Computed values

SG4 predicts that CsN3 (space group R-3m) (remark: without LO-TO splitting) has a top zone-centre optical mode of 2179 cm-1. In experiments on CsN3 (I4/mcm), the highest zone-centre phonon is 2022 cm⁻¹ (azide antisymmetric stretch (nu3), infrared active). PBEsol gives LaSc2S3 (space group #164) a density of states within about 0.2 eV of the Fermi energy of 0.504 states/eV per atom, a G_H of 53.58 GPa, a Hill Young's modulus E_H of 136.4 GPa, an elastic modulus C11 of 161.2 GPa, an elastic modulus C12 of 52.03 GPa and an elastic modulus C13 of 81.67 GPa.